Computed values

According to DFT (r2SCAN), CaRuO4 in P-1 has a field gradient Vzz (Ca) of 1.73 ×10²¹ V/m², a field gradient's asymmetry (Ca) of 0.81, a quadrupole coupling size (Ca) of 1.71 MHz, a highest NQR line (Ca) of 0.340 MHz, a field gradient Vzz (Ru) of 9.86 ×10²¹ V/m² and a field gradient's asymmetry (Ru) of 0.84. According to DFT (r2SCAN), Sc₂Si in P4/nmm has a resistivity times mean free path along worst axis of 29.1 ×10⁻¹⁶ Ω m². At the r2SCAN+SOC level, CaMgPBr in R-3m shows a valence spin splitting of 0.00 meV, a valence spin splitting coefficient α of 0.00 eV Å, a conduction spin splitting of 0.00 meV and a conduction spin splitting coefficient α of 0.00 eV Å. At the DFT (r2SCAN) level, Y4RhInGe4 in C2/m shows a field gradient Vzz (Rh) of 4.83 ×10²¹ V/m² and a field gradient's asymmetry (Rh) of 0.59. According to DFT (r2SCAN), Cu₃Ag₄ in I4/mmm has an electrons per atom (filled shells, Cu 3d) of 9.8, a band centre from the Fermi level (filled shells, Cu 3d) of -2.87 eV, an electrons per atom (filled shells, Ag 4d) of 9.9 and a band centre from the Fermi level (filled shells, Ag 4d) of -4.85 eV. According to DFT (r2SCAN), HfTiRh2 in P4/mmm has a field gradient Vzz (Hf) of -3.85 ×10²¹ V/m², a field gradient's asymmetry (Hf) of 0.00, a quadrupole coupling size (Hf) of 314 MHz, a highest NQR line (Hf) of 67.3 MHz, a field gradient Vzz (Ti) of -0.42 ×10²¹ V/m² and a field gradient's asymmetry (Ti) of 0.00. At the DFT (r2SCAN) level, LaCu₂SiP in I4mm shows a mean interband ε2 from 800 to 2500 nm of 19. At the DFT (r2SCAN) level, Sc₃P₂Te in P-3m1 shows a calculated band gap with spin-orbit coupling of 0.00 eV.